First-principles data

| formula | symmetry | system | theory | remark | result |
|---|---|---|---|---|---|
| the gas-phase reaction SiCl(CH3)3 + SiH3OSiOSiH3 → Si(CH3)3(SiCl(OSiH3)2) | - | second reactant: a molecular model of a twofold Si, which is a silylene; surface modeled: silica | ωB97M-V//ωB97X-D3(BJ) | not checked against measurements | Gibbs free energy of the products relative to the reactants at 300 °C and 1 bar -25.8 kJ mol⁻¹; Gibbs free energy of the products relative to the reactants at 400 °C and 1 bar -8.5 kJ mol⁻¹ |
| Na2Si2O5 glass | - | reaction Na-O + H2 → Na-H + H-O of one molecule with one Na-O bond, one representative 2.23 Å Na–O bond, attacked Na bonded to 5 O, leaving O bonded to 1 Si and 3 Na at 97°, 97° and 134° to the bond, product state | r²SCAN+rVV10 | a learned potential made the glass; other bonds change too; the attacked bond doesn't fully break | net atomic charge on the attacked Na (Bader) 0.86 e; partial charge (Bader) on the leaving O -1.53 e; Bader charge q of the attacking H from the incoming molecule -0.76 e; Bader charge on the transferred H atom 0.67 e |
| gas-phase conversion of SiBr4 to SiBr3SCH3 via protonolysis by CH3SH with release of HBr | - | - | transition-state theory with Eckart tunneling on r²SCAN-D4//ωB97X-D3(BJ) | the same calculation in ωB97M-V missed its lab check on rates; part of the path wasn't followed, so the barrier may be higher | log₁₀ of the rate coefficient in cm³ molecule⁻¹ s⁻¹ at 100 °C in the high-pressure limit -27.6; log₁₀ of the rate coefficient in cm³ molecule⁻¹ s⁻¹ at 200 °C in the high-pressure limit -24.8; log₁₀ of the rate coefficient in cm³ molecule⁻¹ s⁻¹ at 300 °C in the high-pressure limit -22.9; log₁₀ of the rate coefficient in cm³ molecule⁻¹ s⁻¹ at 400 °C in the high-pressure limit -21.6 |
| α-quartz GeO2 | P3121 | Al on Ge's site next to P on Ge's site, charge 0, atom: O with 1 P at 1.50 Å and 1 Al at 1.81 Å, 1.5 Å from the defect | r2SCAN | - | ground-state Bader charge of O -1.57 e; shift in the QTAIM atomic charge of O from its value in the defect-free crystal -0.31 e |